According to an optimally tuned hybrid (PBE-based), CuBe$_{2}$AlTe$_{4}$ (space group I$\bar{4}$2m) has a tuned amount of Fock exchange in the short range of 34.5 % and a WF spread Ω for the orbital used to tune the hybrid of 2.97 Å².
At the the study of adsorption in HSE06 (starting from r2SCAN's structures) level, the (101) facet of Y$_{3}$ZnN (space group Pnma) shows a HSE06-calculated hydrogen adsorption energy ΔE_H of -1.09 eV.
According to r²SCAN, Lu$_{6}$Se$_{2}$S$_{3}$ (space group C2/m) has a crystal elongation from the Wulff construction of 1, a particle flatness (Wulff model) of 1, an area fraction of the dominant facet family in the Wulff shape of 66 %, a surface energy weighted by Wulff facet area fractions of 0.64 J m⁻², a formation energy at a particle size of 5 nm of -1.619 eV/atom and a particle sphericity from the Wulff construction of 0.81.
According to optB86b-vdW, (SeF6)11(TeF6) (space group P-3) has a theoretical density of 3.34 g/cm³ and an energy relative to competing phases of 1 meV/atom.